| compound | symmetry | method | remark | result |
|---|---|---|---|---|
| CuVF6 | R-3, no. 148 | PBEsol+U | doubtful | electron effective mass m* 2.39 m0 |
| UCo4In | F-43m, no. 216 | DFT (PBEsol) | - | V/N 13.5 A^3/atom |
| Li2HgSiS2Se2 | Aem2, no. 39 | PBE0 | doubtful: it includes the strain energy of another functional's geometry | ΔE relative to the Fmm2 configuration -0.442 meV per atom |
| Rb2InBiI6 | Fm-3m, no. 225 | WC | - | formation energy per atom -1.01 eV/atom |